Computed values

Within DFT-r2SCAN, the (001) surface of SrCu3Si2 in C2/m is found to have a surface energy per unit area of 0.9 J/m2.

the ordered ZnSe0.5S0.5(100) surface in P-4m2 was studied in r2SCAN+rVV10, where its surface energy per unit area equals 0.6 J/m2.

Within DFT-r2SCAN, the monoclinic Cu6Sn5(21-1) surface is found to have a surface energy per unit area of 0.9 J/m2.

Within DFT-r2SCAN, the RbPrTe4(111) surface in P4/nbm is found to have a surface energy per unit area of 0.3 J/m2.

Within DFT-r2SCAN, the (001) surface of NbMo in Cmmm is found to have a surface energy per unit area of 2.8 J/m2.

Within DFT-r2SCAN, the Sr3AlGe2(100) surface in C2/m is found to have a surface energy per unit area of 0.4 J/m2.

The (10-17) surface of Sc4TaN5 in P63/mmc was studied in r2SCAN+rVV10, where its surface energy per unit area equals 2.8 J/m2.

the CdAl4O7(31-1) surface in C2/c was studied in DFT-r2SCAN, where its surface energy per unit area equals 1.5 J/m2.

the YNi4Ge2(310) surface in P4_2/mnm (NSP calculation) was studied in DFT-r2SCAN, where its surface energy per unit area equals 1.7 J/m2.

the Sc3Se2S2(001) surface in C2/m was studied in r2SCAN+rVV10, where its surface energy per unit area equals 0.6 J/m2.

the YAlSe3(22-1) surface in P2_1/c was studied in DFT-r2SCAN, where its surface energy per unit area equals 0.5 J/m2.

the SrRh3Sb2(100) surface in C2/m was studied in DFT-PBEsol, where its surface energy per unit area equals 1.1 J/m2.

Within r2SCAN+rVV10, the (201) surface of Ba2SnTe3 in C2/c is found to have a surface energy per unit area of 0.4 J/m2.

The (10-1) surface of PbNi4O8 in P-1 was studied in DFT-r2SCAN (remark: may be polar), where its surface energy per unit area equals 0.8 J/m2.

The (1-11) surface of ScIn24Al7N32 in P1 was studied in DFT-r2SCAN, where its surface energy per unit area equals 1.6 J/m2.

the Ca3Ag3Zn8(121) surface in Immm was studied in r2SCAN+rVV10, where its surface energy per unit area equals 1.2 J/m2.